Calculated properties

Q: What does DD-PBE0 on HSE06 geometries give for a Ru-on-Ti substitution in antiferrodistortive SrTiO3 (charge 0, spin 1, about C1 symmetry, nucleus: Ti with 6 O at 1.87 to 2.04 Å, 3.92 Å from the atom with the most spin) (remark: hardly checked against measurements for such a metal; some of the distortion may be the host's own)?
A: The isotropic ⁴⁷Ti hyperfine coupling a is 0.90 MHz and the axial ⁴⁷Ti hyperfine coupling b (A∥ = a + 2b) is -0.06 MHz.

Q: What does DD-PBE0 on HSE06 geometries give for a complex of a Mg-on-Ti substitution and the H interstitial in rutile TiO2 (charge 0, spin 1/2, about C1 symmetry, nucleus: Ti with 6 O at 1.84 to 2.09 Å, 2.09 Å from the atom with the most spin) (remark: this charge is never the stable one)?
A: The isotropic ⁴⁷Ti hyperfine coupling a is 3.09 MHz, the axial ⁴⁷Ti hyperfine coupling b (A∥ = a + 2b) is -0.17 MHz, the quadrupole coupling eQVzz/h of ⁴⁷Ti is -20.1 MHz and the net spin on the atom (in its Voronoi cell) is -0.019 electrons.